DFT results

* Cs2Pt3S4 in Fmmm: DFT-PBEsol formation energy from the elements -0.78 eV per atom